Computed values

## polar Pca2₁ phase of ZrO<sub>2</sub> with 6.25 cat.% Nd and compensating vacancies on 1.56% of O sites, (111) layer biaxially strained by +2%, one Zr<sub>30</sub>Nd<sub>2</sub>O<sub>63</sub> quasirandom cell, no configurational averaging
r2SCAN+rVV10 results
average Bader charge per Nd atom: 2.21 e
average Bader charge per Zr atom: 2.69 e
average Bader charge per O atom: -1.35 e